{"compound": "CdMgS2", "space_group": "P3m1", "method": "PET-OMAD-S (machine-learned potential)", "average volume per atom [Å3/atom]": 23.6}